Simulation summary

Within DFT-r2SCAN, Y4RhCu3 [Pmm2] is found to have a number of 4d electrons per yttrium atom in filled states of 2.1, an Y 4d-band center vs. EF (occupied states) of -1.96 eV, a number of 4d electrons per rhodium atom in filled states of 8.5, a Rh 4d-band center vs. EF (occupied states) of -2.40 eV, a number of 3d electrons per copper atom in filled states of 9.7 and a Cu 3d-band center vs. EF (occupied states) of -3.35 eV.

Within r²SCAN+U shifted to the HSE06 gap, CuFe2H2As2O10 [P-1] is found to have a direct optical absorption onset E_onset at 1 μm⁻¹ of 3.35 eV, a calculated absorption edge offset above Eg of 0.01 eV, a direct optical absorption onset E_onset at 10 μm⁻¹ of 3.81 eV, an α_dir(589 nm) of 0.00 per μm and a photovoltaic efficiency limit of a 0.5 μm film from direct optical transitions of 2.0 %.

CaSc4Au5 [P4/mmm] was studied in DFT-r2SCAN, where its E_f equals -0.85 eV atom⁻¹.

Within r²SCAN+rVV10, La2Te2S [Ibam] is found to have a hole effective mass along [001] of 0.20 m0, an effective mass of holes in the a direction of 0.86 m0 and a mh* along b of 1.2 m0.